First-principles data

Calculations on V_O near the a-Al2O3/β-Ga2O3(-201) interface (1.1 Å into the β-Ga2O3 layer from interface 1, site with 3 gallium neighbours) with HISS (remark: one site in one model; not converged with the cell's size; the same calculation in HSE06 missed its lab check) yield an E(+2/0) − E_V(β-Ga2O3) of 3.12 eV.

With TASK, we obtain for the oxygen vacancy with an added fluorine atom near the interface of amorphous SiO2 deposited on β-Ga2O3(-201) (1.0 Å from interface 1 on the β-Ga2O3 side) (remark: one site in one model; the same calculation in HSE06 missed its lab check) an E(+1/0) − E_V(β-Ga2O3) of 3.49 eV and an E(0/-1) − E_V(β-Ga2O3) of 4.18 eV.